With r2SCAN+rVV10, we obtain for C12H11CdN5O6 (P-1) a m_e* of 25.00 m0.
Calculations on InGaAlSb₃ (Imm2) with r2SCAN+rVV10 yield a m_e* of 0.07 m0.
Calculations on Ga₂GeBr₈ (C2/m) with r2SCAN+rVV10 yield a m_e* of 0.72 m0.
With r2SCAN, we obtain for CsAc(SeO₄)₂ (P-3) a m_e* of 0.60 m0.
With r2SCAN+rVV10, we obtain for HfP₂S₆ (Fdd2) a m_e* of 1.80 m0.
Calculations on C₁₁H₁₃BrO₂Se (Cc) with r2SCAN+rVV10 yield a m_e* of 2.30 m0.
Calculations on PbS (Pnma) with r2SCAN+rVV10 yield a m_e* of 0.25 m0. Measurements on PbS (halite, Fm-3m) find an electron mass of 0.16 m_e (density-of-states).
Calculations on Ba2ZrSe2S2 (I4/mmm) with r2SCAN+rVV10 yield a m_e* of 0.30 m0.
With r2SCAN+U, we obtain for Cs₂Fe(CO₃)₂ (C2/m) a m_e* of 7.50 m0.
With r2SCAN+rVV10, we obtain for NbSeCl (R3m) a m_e* of 0.78 m0.
Calculations on Tl₂Cu₂ThTe₄ (C2/m) with r2SCAN+rVV10 yield a m_e* of 0.58 m0.
Calculations on C20H22Br2I2N8O4S2 (P-1) with r2SCAN+rVV10 yield a m_e* of 3.10 m0.